{"compound": "monoclinic Sn7O8", "space_group": "P21/c", "method": "HSE06", "calculated electronic band gap [eV]": 1.4}
{"compound": "orthorhombic PdBa2F6", "space_group": "Cmce", "method": "HSE06", "calculated electronic band gap [eV]": 3.9}
{"compound": "rhombohedral barium hexafluorogermanate", "space_group": "R-3m", "method": "evGW0", "calculated electronic band gap [eV]": 11.7}
{"compound": "monoclinic VTaO4", "space_group": "P2/c", "method": "HSE06", "calculated electronic band gap [eV]": 3.0}
{"compound": "triclinic Mg16Ge10Si6AsN31", "space_group": "P1", "method": "DD-RSH-CAM with spin-orbit coupling", "calculated electronic band gap [eV]": 4.2}
{"compound": "trigonal Mg2SrP2", "space_group": "P-3m1", "method": "HSE06", "calculated electronic band gap [eV]": 2.1}
{"compound": "monoclinic Ti24N31", "space_group": "C2/m", "method": "r2SCAN", "calculated electronic band gap [eV]": 0.0}
{"compound": "YAgO2", "space_group": "P63/mmc", "method": "r2SCAN", "calculated electronic band gap [eV]": 2.9}
{"compound": "Ni2GeAs2TeO12", "space_group": "P312", "method": "HSE06", "calculated electronic band gap [eV]": 4.4}
{"compound": "trigonal Al3La6LiSe14", "space_group": "P3", "method": "HSE06", "calculated electronic band gap [eV]": 2.8}
{"compound": "MoTe2", "space_group": "P21/m", "method": "HSE06", "calculated electronic band gap [eV]": 0.0, "measured": "MoTe2 (1T', P21/m): optical gap 0.06 eV (monolayer, mechanically exfoliated, approximate, FTIR absorption)"}
{"compound": "monoclinic N8O16P8BrF47", "space_group": "Cm", "system": "no spin", "method": "HSE06+D3", "calculated electronic band gap [eV]": 2.9}
{"compound": "KZnAs", "space_group": "P4/nmm", "method": "G0W0 with spin-orbit coupling", "calculated electronic band gap [eV]": 1.0}
{"compound": "rhombohedral lithium monoboride", "space_group": "R-3m", "method": "r²SCAN+D4", "calculated electronic band gap [eV]": 0.0}
{"compound": "tetragonal ordered Cs0.5K0.5Si", "space_group": "I41/acd", "method": "HSE06", "calculated electronic band gap [eV]": 1.8}
{"compound": "Bi2OTeS", "space_group": "P4/nmm", "method": "HSE06", "calculated electronic band gap [eV]": 0.5}